Calculated properties

Crystal  Space group  observed  Theory  Result
B3 beryllium monosulfide  -  -  DFT (r2SCAN)  mean atomic volume 14.5 Å³ per atom
PdMgP  F-43m  -  a learned potential, on a structure that the potential relaxed and DFT didn't  equilibrium volume V0 from ML force field relaxation only (no DFT relaxation) 16.67 Å³ per atom; MLIP formation energy (MLIP-relaxed structure, no DFT relaxation) -0.541 eV/atom; MLP-predicted formation energy with respect to competing phases for a structure relaxed by the MLP only, without DFT 169 meV per atom
Pd3ScLu2As3  Amm2  -  a learned potential, Reuss's bound at 300 K, on a structure that the potential relaxed and DFT didn't  MLIP-predicted bulk modulus (Reuss average) at 300 K 122.4 GPa
PdPS  Pbcn  density = 5.13 g/cm³ (single crystal, directly measured)  DFT (r2SCAN)  density 5.01 g/cm³; E_compound − E_competing phases -57 meV per atom; cohesive energy Ec 3.99 eV/atom